Computed values

The (001) surface of Fe2MnAl (I4/mmm) was studied in DFT-r2SCAN, where its surface energy per unit area equals 2.26 J m⁻².

Within DFT-r2SCAN, BiO7Sr4 (#4) (remark: the magnetic order is undecided) is found to have a maximum atomic magnetic moment μ_max of 0.80 μ_B, a μ0M of 0.06 T and an energy gain of the FM state over the most stable alternative spin configuration of 0.0 meV per magnetic atom.